According to r²SCAN+rVV10, SrCuSb (P63/mmc) (at 300 K) has a lattice thermal conductivity (k_L) of 5.2 W/mK, a k_L (no isotope scattering) of 5.2 W/mK, a lattice thermal conductivity at a grain size of 100 nm of 3.6 W/mK, a lattice thermal diffusivity of 3.3 mm²/s, a volumetric heat capacity at constant volume of 1.57 MJ/(m³ K) and an anharmonic phonon line width in % of frequency (heat-capacity-weighted average) of 1.0.
According to HSE06 hybrid DFT, strontium germanate (P-1) has an ε_∞ of 2.90, an optical refractive index of 1.70, a refractive index anisotropy (Δn) of 0.018, a sub-gap reflectivity R of 0.068 and an electronic part of the polarisability (α_el) of 6.97 Å³ per formula unit.